AlB$_{2}$N$_{2}$P (P3m1, #156) by PBEsol on HSE06 bands + SOC → μ$_{n}$ (directional avg., T = 300 K) 161.4 cm²/(V s), basal-plane component of the electron mobility tensor at 300 K 136.0 cm²/(V s), μ$_{e}$ along c at 300 K 212.2 cm²/(V s), average in-plane electron mobility at 300 K (strain plane) 136.0 cm²/(V s), electron mobility perpendicular to the strained plane at 300 K 212.2 cm²/(V s), μ$_{p}$ at 300 K (isotropic average) 82.35 cm²/(V s)
In (Im-3m) by GGA-PBEsol → near-Fermi-level density of states (DOS, window half-width ≈ 0.4 eV) 0.456 states/eV per atom, c$_{11}$ 43.06 GPa, c$_{12}$ 43.23 GPa, c$_{44}$ 12.68 GPa, maximum phonon frequency at Γ (simulation cell) 89.94 1/cm